Simulation summary

| compound | symmetry | system | method | result | expt. |
|---|---|---|---|---|---|
| ZrAl | Fm-3m | no spin | r²SCAN | mass per unit volume 4.55 g cm⁻³; atomisation energy per atom 4.61 eV per atom; DOS at EF 0.806 per eV per atom | ZrAl (Cmcm): density = 5.022 g/cm³ (X-ray density) |
| PbHg8Zn7O16 | C2/m, No. 12 | - | r²SCANh | mass per unit volume 9.31 g cm⁻³; decomposition energy (negative if stable) 90 meV/atom | - |
| GdPdPb | P-62m | - | r²SCAN | mass per unit volume 11.29 g cm⁻³; decomposition energy (negative if stable) -64 meV/atom; atomisation energy per atom 4.42 eV per atom; DOS at EF 0.43 per eV per atom | - |
| NaU3O8 | P-62m, No. 189 | - | r²SCAN | mass per unit volume 8.29 g cm⁻³; decomposition energy (negative if stable) 18 meV/atom; atomisation energy per atom 6.70 eV per atom | - |